- Sc₄AgIn₂Ga(101̄0) slab [R3̄m, no. 166], 4.2 Å thick film: PET-OMAD-S (machine-learned potential) surface energy 1.25 J/m²
- La2H5 [I41/amd], (110) surface, 9.7 Å film: HSE06 (remark: doubtful: it includes the strain energy of another functional's geometry) surface energy 0.83 J/m²
- YbFe₄Ge₂(100) slab [P4₂/mnm, no. 136], 10.6 Å thick film: HSE06 (remark: doubtful: it includes the strain energy of another functional's geometry) surface energy 1.37 J/m²
- YTaN₂(010) slab [Pnma, no. 62], 8.0 Å thick film: PET-MAD-S 1.6 (machine-learned potential) surface energy 2.16 J/m²
- Y₂PdGa(110) slab [Fm3̄m, no. 225], 5.0 Å thick film: HSE06 (remark: doubtful: it includes the strain energy of another functional's geometry) surface energy 1.06 J/m²
- Sr2AgBi [Fm-3m], (110) surface, 11.2 Å film: HSE12s (remark: doubtful: it includes the strain energy of another functional's geometry) surface energy 0.53 J/m²
- hexagonal BaBr₂(101̄0) slab, 7.3 Å thick film: PET-OMat-S (machine-learned potential) surface energy 0.16 J/m²
- TiTa2NbC4 [I-4m2], (100) surface, 11.0 Å film: HSE12s (remark: doubtful: it includes the strain energy of another functional's geometry) surface energy 1.83 J/m²
- MoIr2 [I41/amd], (001) surface, 11.5 Å film: rev-vdW-DF2 (remark: doubtful: it includes the strain energy of another functional's geometry) surface energy 3.68 J/m²
- Mo2AlC [R3m], (11-20) surface, 4.5 Å film: HISS (remark: doubtful: it includes the strain energy of another functional's geometry) surface energy 2.67 J/m²
- Bi₅Sb₇(010) slab [Cm, no. 8], 19.9 Å thick film: r²SCAN surface energy 0.49 J/m²
- Cs₂CaF₄(001) slab [I4/mmm, no. 139], 14.7 Å thick film: PBEsol surface energy 0.14 J/m²